{"compound": "lithium niobium oxide LiNbO₂", "space_group": "R3m", "system": "tantalum on the niobium site, 1 in 13", "method": "DFT-PBEsol", "energy of substitution [eV]": 0.1}
{"compound": "nickel indium nitride Ni₆In₂N", "space_group": "P4/mmm", "method": "DFT-PBEsol", "density of states N(E) averaged over approximately EF ± 0.4 eV [states/eV per atom]": 0.750}
{"compound": "VPtB", "space_group": "Cmcm", "method": "DFT-r2SCAN", "unit-cell parameter a [angstrom]": 3.117, "b lattice parameter [angstrom]": 14.71, "length of lattice vector c [angstrom]": 2.930, "mass per unit volume [g/cc]": 12.70, "average nearest-neighbor distance [angstrom]": 2.079, "smallest interatomic separation [angstrom]": 1.722}
{"compound": "Cu-Al compound Cu₆Al", "space_group": "R3̄m", "system": "(112̄0) surface plane, 5.2 Å film", "method": "HISS", "density of states N(E) averaged over approximately EF ± 0.2 eV [states/eV per atom]": 0.278}